First-principles data

dissociative electron attachment to gas-phase Nb(O)H2 yielding H⁻ and Nb(O)H by PBE0-D3(BJ)//ωB97X-D3(BJ) (remark: not checked against measurements) -> thermochemical threshold energy at 0 K 2.18 eV